Computed values

1. CuInP2S6 single layer adopting the CuInP2S6-type lattice, at +4% biaxial strain, uniform polarization reversal at fixed lattice, starting with the dipole pointing up, s is the path length over all atoms: r2SCAN+rVV10 (remark: not checked against measurements) ΔV at s = 0.36 Å (vacuum above minus vacuum below) 0.46 V, ΔV at s = 0.79 Å (vacuum above minus vacuum below) 0.33 V, ΔV at s = 1.22 Å (vacuum above minus vacuum below) 0.18 V, ΔV at s = 1.55 Å (vacuum above minus vacuum below) 0.13 V, ΔV at s = 2.04 Å (vacuum above minus vacuum below) 0.04 V, ΔV at s = 2.34 Å (vacuum above minus vacuum below) 0.00 V